r²SCAN+rVV10 with HSE06 band edges run on single-layer HfSe2 contacted by Nb2CS2 (remark: this method failed a lab check: a barrier's change between two contacts, against spectra) finished: n-type barrier height = 0.904 eV, p-type barrier height = 0.232 eV
r²SCAN with HSE06 band edges run on Ti2Ga/AlGaAs2 (110) (remark: this method failed its lab check) finished: n-type barrier height = 0.76 eV, p-type barrier height = 0.98 eV
r²SCAN+rVV10 with HSE06 band edges run on FeNi (001)/triclinic HfZrO4 (001) [baddeleyite (001)] contact (remark: this method failed a lab check: a barrier's change between two metals on one substrate) finished: n-type barrier height = 1.35 eV, p-type barrier height = 4.02 eV
r²SCAN with HSE06 band edges run on PtIn2 on O-terminated diamond(001) (remark: this method failed its lab check) finished: n-type barrier height = 2.80 eV, p-type barrier height = 2.50 eV
r²SCAN with HSE06 band edges run on RhIn/H-terminated diamond (111) (remark: this method failed its lab check) finished: n-type barrier height = 4.81 eV, p-type barrier height = 0.49 eV
r²SCAN+rVV10 with HSE06 band edges run on Hf3Si2 (100)/hexagonal CdS (11-20) contact (remark: this method failed a lab check: a barrier's change between two metals on one substrate) finished: n-type barrier height = -0.14 eV, p-type barrier height = 2.33 eV
r²SCAN with HSE06 band edges run on Sc/GaP (100) (remark: this method failed a lab check: a barrier's change between two contacts on one III–V crystal; this method failed a lab check: a barrier's change between two nitrides or other such compounds on Si or Ge) finished: n-type barrier height = 0.75 eV, p-type barrier height = 1.49 eV
r²SCAN+rVV10 with HSE06 band edges run on Mo (110) in contact with NaCl (110) (rock salt structure) finished: n-type barrier height = 1.79 eV
r²SCAN with hybrid band edges run on a-Zr0.8Al0.2O1.38N0.35/Ge interface (remark: a learned potential made the glass; this method failed its lab check) finished: conduction band offset (Zr0.8Al0.2O1.38N0.35 relative to Ge) = 1.88 eV, valence band offset (barrier for holes) = 1.919 eV
r²SCAN+rVV10 with HSE06 band edges run on CaTi2O4 (001)/CdTe (100) contact (remark: this method failed a lab check: a barrier's change between two metals on one substrate) finished: n-type barrier height = -0.15 eV, p-type barrier height = 1.44 eV
r²SCAN+rVV10 with HSE06 band edges run on Rh(111) on ZrO2(100) (polar orthorhombic hafnia structure) finished: n-type barrier height = 1.95 eV
r²SCAN+rVV10 with HSE06 band edges run on Zn(0001) on Li-ended LiAlO2(101) (γ-LiAlO2 structure) finished: n-type barrier height = 2.40 eV
r²SCAN with hybrid band edges run on a-Hf0.8Ba0.2O1.8/4H-SiC interface (remark: a learned potential made the glass; this method failed a lab check: barrier for electrons) finished: conduction band offset (Hf0.8Ba0.2O1.8 relative to 4H-SiC) = 0.825 eV
r²SCAN+rVV10 with HSE06 band edges run on Pm-3m CoAl(110) on Pm-3m Ca3PN(110) (remark: this method failed a lab check: a barrier's change between two metals on one substrate) finished: n-type barrier height = 1.66 eV, p-type barrier height = -0.04 eV
r²SCAN+rVV10 with HSE06 band edges run on Mg (0001) in contact with C (110) (diamond structure) finished: n-type barrier height = 4.09 eV
r²SCAN+rVV10 with HSE06 band edges run on RuAl (110) in contact with Ta2O5 (111) (B-type pentoxide structure) finished: n-type barrier height = 1.16 eV
r²SCAN with HSE06 band edges run on YS/GaAs (100) (remark: this method failed its lab check) finished: n-type barrier height = 1.00 eV, p-type barrier height = 0.23 eV
r²SCAN+rVV10 with HSE06 band edges run on TmTl (100)/Ba2ZnBi2 (010) contact (remark: this method failed a lab check: a barrier's change between two metals on one substrate; 4f levels left out) finished: n-type barrier height = 0.29 eV, p-type barrier height = -0.26 eV
r²SCAN with HSE06 band edges run on ZrNi2Ga on BP(001) (remark: this method failed its lab check) finished: n-type barrier height = 1.14 eV, p-type barrier height = 0.80 eV
r²SCAN+rVV10 with HSE06 band edges run on Rh(111) on HfO2(001) (baddeleyite structure) finished: n-type barrier height = 2.16 eV
r²SCAN+rVV10 with HSE06 band edges run on Zr(0001) on KBr(001) (rock salt structure) finished: n-type barrier height = 1.20 eV
r²SCAN+rVV10 with HSE06 band edges run on NiSi2 (110)/InNbO4 (110) contact (remark: this method failed a lab check: a barrier's change between two metals on one substrate) finished: n-type barrier height = 1.52 eV, p-type barrier height = 3.35 eV
r²SCAN with HSE06 band edges run on V on AlN(10-10) (remark: this method failed its lab check) finished: n-type barrier height = 2.34 eV, p-type barrier height = 3.27 eV
r²SCAN with hybrid band edges run on a-Al0.9Sn0.1O1.55/GaN interface (remark: a learned potential made the glass; this method failed a lab check: barrier for electrons) finished: conduction band offset (Al0.9Sn0.1O1.55 relative to GaN) = 1.262 eV
r²SCAN+rVV10 with HSE06 band edges run on WN (10-12)/BaZnF4 (010) contact (remark: this method failed a lab check: a barrier's change between two metals on one substrate) finished: n-type barrier height = 0.88 eV, p-type barrier height = 6.28 eV
r²SCAN with HSE06 band edges run on Pd2Ga/BeTe (001) (remark: this method failed its lab check) finished: n-type barrier height = 1.81 eV, p-type barrier height = 0.60 eV
r²SCAN+rVV10 with HSE06 band edges run on W (110) in contact with LaScO3 (001) (orthorhombic perovskite structure) finished: n-type barrier height = 1.77 eV
r²SCAN with hybrid band edges run on a-Ta0.9La0.1O2.4/single-layer MoS2 interface (remark: a learned potential made the glass; this method failed its lab check) finished: conduction band offset (Ta0.9La0.1O2.4 relative to MoS2) = 1.237 eV, valence band offset (barrier for holes) = 2.247 eV
r2SCAN meta-GGA run on TiGe2(010)/Ge(001) contact with B dopant atoms on interfacial Ge sites, 1.24·10¹⁴ at./cm² (remark: another sort of site lies lower; the Fermi level reaches a band edge; an idealized interface; this method failed its lab check) finished: n-type SBH = 0.31 eV, p-type Schottky barrier height = 0.04 eV
r²SCAN with HSE06 band edges run on WNi4/AlN (0001) (remark: this method failed its lab check) finished: n-type barrier height = 2.79 eV, p-type barrier height = 2.82 eV
r²SCAN with hybrid band edges run on amorphous SiO2 on Ge (remark: a learned potential made the glass; this method failed its lab check) finished: conduction band offset (SiO2 relative to Ge) = 4.384 eV, valence band offset (barrier for holes) = 4.828 eV
r²SCAN+rVV10 with HSE06 band edges run on Ir (110)/Ga2AsP (100) [zincblende (110)] contact (remark: this method failed a lab check: a barrier's change between two metals on one substrate) finished: n-type barrier height = 0.95 eV, p-type barrier height = 0.81 eV